Q: What does HISS give for Al5P3As2 in Imm2?
A: The theoretical lowest direct band-gap energy E<sub>dir</sub> is 2.342 eV.

Task: estimate the DD-RSH-CAM result for MgPb3Se3Te in R3m.
Answer: theoretical lowest direct band-gap energy E<sub>dir</sub> 2.147 eV

Q: What does GW (G₀W₀@PBEsol) give for ZrO2 in P42/nmc (-1% biaxial strain in the (100) plane)?
A: The theoretical lowest direct band-gap energy E<sub>dir</sub> is 5.742 eV.
Experiment gives ZrO2 (tetragonal, P42/nmc) a smallest direct gap of 5.87 eV (film, nanostructure, 5 nm layers in Al2O3 nanolaminate, Al2O3 absorption subtracted, optical transmission and reflection).

Q: What does LDA give for ordered ZnSe<sub>0.5</sub>Te<sub>0.5</sub> in P3m1, No. 156?
A: The theoretical lowest direct band-gap energy E<sub>dir</sub> is 0.482 eV.
Experiment gives ZnSe0.5Te0.5 (alloy, F-43m) a band gap of 2.12 eV.

Q: What does LDA give for InGa<sub>2</sub>Al<sub>3</sub>Sb<sub>6</sub> in P3m1, No. 156 (-1% biaxial strain parallel to (11-20)) (remark: doubtful: the gap is so narrow that the bands may be crossed or inverted)?
A: The theoretical lowest direct band-gap energy E<sub>dir</sub> is 0.086 eV.

Task: estimate the GW (G₀W₀@HSE06) result for TeO3 in R-3c.
Answer: theoretical lowest direct band-gap energy E<sub>dir</sub> 3.933 eV

Task: estimate the AM05 result for CaHfGeO<sub>5</sub> in C2/c, No. 15 (+1% biaxial strain parallel to (001)).
Answer: theoretical lowest direct band-gap energy E<sub>dir</sub> 3.872 eV

Q: What does evGW@r2SCAN give for GaAl4P2As3 in Imm2?
A: The theoretical lowest direct band-gap energy E<sub>dir</sub> is 2.305 eV.

Q: What does DD-RSH-CAM give for BaPb<sub>3</sub>O<sub>4</sub> in I4mm, No. 107?
A: The theoretical lowest direct band-gap energy E<sub>dir</sub> is 3.906 eV.

Task: estimate the revTPSS result for NbOsP in F-43m (remark: doubtful: the gap is so narrow that the bands may be crossed or inverted).
Answer: theoretical lowest direct band-gap energy E<sub>dir</sub> 1.521 eV

Q: What does HSE06 give for Mg<sub>2</sub>Zn<sub>4</sub>Se<sub>3</sub>Te<sub>3</sub> in P3m1, No. 156 (cell parameters taken from Cd<sub>2</sub>Zn<sub>4</sub>Se<sub>3</sub>Te<sub>3</sub>)?
A: The theoretical lowest direct band-gap energy E<sub>dir</sub> is 1.549 eV.

Task: estimate the HSE06 result for YSc<sub>2</sub>AlN<sub>4</sub> in R3m, No. 160.
Answer: theoretical lowest direct band-gap energy E<sub>dir</sub> 2.443 eV